Crystal  Symmetry  System  Functional  Remark  Surface energy [J/m²]
CsKNa2Te2(10-10) surface  No. 164  13.9 Å thick layer  HSE12  doubtful: it includes the strain energy of another functional's geometry  0.5
Ni5Zn2As  I4/mmm  (100) surface, 3.6 Å film  r²SCAN  -  1.8
Ca3PdAl3Ge2(10-10) surface  No. 189  12.0 Å thick layer  WC  doubtful: it includes the strain energy of another functional's geometry  1.2
magnesium cyanamide (MgCN2)  No. 122  (110) facet, 15.8 Å thick layer  CHGNet 0.3.0 (machine-learned potential)  doubtful: the cells may differ in a second way, such as a distortion that only some of them made, so their differences needn't come from the stated change  0.3
Li3TaO4  C2/m  (010) surface, 7.6 Å film  mBEEF  doubtful: it includes the strain energy of another functional's geometry  1.4
ZrTiN  C2/m  (010) surface, 9.5 Å film  r2SCAN+rVV10  -  2.6
Y3ScIr4(110) surface  No. 123  9.3 Å thick layer  r²SCAN  -  1.6
CsAuS(010) surface  No. 63  8.4 Å thick layer  MS2  doubtful: it includes the strain energy of another functional's geometry  0.2